Task: estimate the r²SCAN+rVV10 result for Li2CuN (P6/mmm, hexagonal).
Answer: ρ 3.57 g/cm3, energy above the convex hull of competing phases 37 meV/atom and E_coh 3.38 eV per atom

Q: What does r2SCAN give for NaCo2In9 (P6/mmm, hexagonal)?
A: The ρ is 7.04 g/cm3, the energy above the convex hull of competing phases is 11 meV/atom, the E_coh is 2.74 eV per atom and the density of states at the Fermi energy is 0.21 per eV per atom.

Q: What does PBE give for LaBiMn2O6 (Pmn21, orthorhombic)?
A: The ρ is 7.52 g/cm3, the energy above the convex hull of competing phases is 65 meV/atom, the E_coh is 5.33 eV per atom and the density of states at the Fermi energy is 0.13 per eV per atom.

Q: What does r2SCAN give for Na4PbS4 (P-421c, tetragonal)?
A: The ρ is 3.26 g/cm3, the energy above the convex hull of competing phases is 9 meV/atom and the E_coh is 3.12 eV per atom.

Q: What does r²SCAN+rVV10 give for RbPd3S2 (C2/m, monoclinic)?
A: The ρ is 6.55 g/cm3, the E_coh is 3.93 eV per atom and the density of states at the Fermi energy is 0.631 per eV per atom.

Task: estimate the PBE result for chalcopyrite MgSnSb2.
Answer: ρ 4.48 g/cm3, energy above the convex hull of competing phases 19 meV/atom and E_coh 2.66 eV per atom

Task: estimate the r2SCAN result for Zr5Zn3 (P63/mcm).
Answer: ρ 6.86 g/cm3, energy above the convex hull of competing phases 56 meV/atom, E_coh 4.29 eV per atom and density of states at the Fermi energy 1.13 per eV per atom

Task: estimate the r2SCAN result for YMnFeO4 (P2/m).
Answer: ρ 4.94 g/cm3, energy above the convex hull of competing phases 31 meV/atom and E_coh 5.89 eV per atom

Task: estimate the r2SCAN result for YAl2 (Fd-3m).
Answer: ρ 3.92 g/cm3, energy above the convex hull of competing phases -93 meV/atom, E_coh 4.36 eV per atom and density of states at the Fermi energy 0.58 per eV per atom
Experimentally, it has a density of 3.933 g/cm³ (X-ray density).

Q: What does r2SCAN give for NaAuCO3 (P4/mcc, tetragonal)?
A: The ρ is 3.83 g/cm3 and the E_coh is 4.70 eV per atom.

Q: What does r2SCAN give for Hf2GeSiO8 (I-4, tetragonal)?
A: The ρ is 8.10 g/cm3, the energy above the convex hull of competing phases is 41 meV/atom and the E_coh is 6.77 eV per atom.

Task: estimate the r²SCAN+U result for CuVF7 (Cmcm, orthorhombic).
Answer: ρ 3.29 g/cm3 and energy above the convex hull of competing phases 51 meV/atom

Q: What does r2SCAN give for BaCu4As2 (R-3m, rhombohedral)?
A: The ρ is 7.18 g/cm3, the energy above the convex hull of competing phases is 47 meV/atom, the E_coh is 3.73 eV per atom and the density of states at the Fermi energy is 0.223 per eV per atom.

Q: What does PBE give for LiNi2F5 (P-1, triclinic)?
A: The ρ is 4.16 g/cm3, the energy above the convex hull of competing phases is 23 meV/atom and the E_coh is 4.11 eV per atom.

Task: estimate the r²SCAN+U result for K2Ni2F9 (P-3m1, trigonal).
Answer: ρ 3.39 g/cm3 and energy above the convex hull of competing phases 112 meV/atom

Q: What does PBE give for calcite-type TmBO3?
A: The ρ is 6.51 g/cm3 and the energy above the convex hull of competing phases is 18 meV/atom.

Task: estimate the PBE result for Li9Al (R-3m, rhombohedral).
Answer: ρ 0.80 g/cm3, energy above the convex hull of competing phases 11 meV/atom, E_coh 1.83 eV per atom and density of states at the Fermi energy 0.47 per eV per atom

Q: What does PBE give for KSmS2 (R-3m, rhombohedral)?
A: The ρ is 3.84 g/cm3 and the energy above the convex hull of competing phases is -174 meV/atom.

Task: estimate the r2SCAN result for SnBi2 (R-3m, rhombohedral).
Answer: ρ 7.85 g/cm3, energy above the convex hull of competing phases 39 meV/atom, E_coh 2.57 eV per atom and density of states at the Fermi energy 0.09 per eV per atom

Q: What does r²SCAN+rVV10 give for Tl5ScO4 (P21/m)?
A: The ρ is 9.40 g/cm3 and the E_coh is 4.19 eV per atom.

Task: estimate the r2SCAN result for LiMo2O4 (R3m, rhombohedral).
Answer: ρ 5.89 g/cm3, energy above the convex hull of competing phases 38 meV/atom, E_coh 5.53 eV per atom and density of states at the Fermi energy 0.06 per eV per atom

Q: What does r²SCAN+rVV10 give for Ba2P2PoS5 (P-1, triclinic)?
A: The ρ is 4.29 g/cm3, the energy above the convex hull of competing phases is 63 meV/atom and the E_coh is 4.17 eV per atom.

Q: What does r2SCAN give for LuYF6 (P-6m2, hexagonal)?
A: The ρ is 6.95 g/cm3, the energy above the convex hull of competing phases is 83 meV/atom and the E_coh is 6.07 eV per atom.

Task: estimate the r2SCAN result for UTaN2 (P63/mmc, hexagonal) (NM calculation).
Answer: ρ 15.47 g/cm3, E_coh 7.05 eV per atom and density of states at the Fermi energy 1.389 per eV per atom